Calculated properties

a-InGaO (In:Ga = 1:2), O atom (neighbours Ga at 1.86 Å (which has 4 O), Ga at 1.89 Å (5 O), In at 2.13 Å (4 O); 3.47 Å from the defect) at interstitial H (charge -1; as H on metal; nearest metals Ga at 1.6 Å, In at 1.9 Å, Ga at 2.9 Å, Ga at 3.3 Å and In at 3.6 Å) by LAK ΔSCF on r2SCAN geometries (remark: not checked against measurements; a learned potential made the glass; usually not the lowest form at this charge; without the cell's charged background, about 0.2 eV higher per unit of positive charge) -> O 1s core-level shift (CLS) from the mean O binding energy in the pristine film 0.32 eV
H migration toward the Si-terminated (10$\bar{1}$2) face of TaSi$_{2}$ from below, the most weakly bound atom of an adsorbed layer of 9.8 H atoms/nm² (10 per cell), with the others left on the surface, from its most stable site up to 2.15 Å deep to that on the surface by RPBE on rescaled rev-vdW-DF2 geometries (remark: not checked against measurements; metastable, as a structure with another adatom moved lies lower) -> overall activation barrier E$_{a}$ (not ZPE-corrected) 0.23 eV
Si2CN4 (Aea2), Co on C's site by hybrid DFT (HSE06) (remark: this method missed its lab check on levels) -> photoluminescence linewidth at 300 K for recombination of a conduction-band electron with the defect in charge state 0 0.66 eV
NH$_{2}$/NH-terminated β-Si$_{3}$N$_{4}$(0001) (6.0 and 6.0 nm⁻², respectively), reaction N-H* + N-Ga(NH2)2* → (N)2Ga(NH2)* + NH3 (condensation; following N-H* + GaMe3 → N-GaMe2* + CH4 and then N-GaMe2* + NH3 → N-GaMe(NH2)* + CH4 and then N-GaMe(NH2)* + NH3 → N-Ga(NH2)2* + CH4; the grafted Ga is bonded to one N and one NH2 of the surface), 1.50 nm² cell by RPBE//r2SCAN+rVV10 (remark: not checked against measurements; a higher saddle may lie on the way; the saddle covers only part of the step) -> barrier height ΔE‡ 0.68 eV, E$_{a}$,rev (from adsorbed products) 0.61 eV